Simulation summary

With DFT-HSE06, we obtain for CoIn2 in Fddd (under 2.5 GPa pressure) a mean density of states in a window of roughly ±0.4 eV centred on EF of 0.441 states/eV per atom.